First-principles data

Q: What does r2SCAN give for LuO4Sb (#141)?
A: The conduction-band effective mass is 0.37 m0.